Simulation summary

Task: estimate the optPBE-vdW result for SrAg2SnS3Se (P2_1, no. 4) (remark: doubtful: it includes the strain energy of another functional's geometry).
Answer: energy difference ΔE with respect to the P1 ordered configuration -0.967 meV atom⁻¹